rhombohedral Li3Pa3VSe8 (R-3m) / r2SCAN meta-GGA / heat of formation: -1.47 eV per atom
Tm2H4Se (R-3m) / r2SCAN meta-GGA (remark: 4f levels left out) / convex hull distance ΔE_hull: 0.0 meV per atom / mass density: 8.46 g/cm^3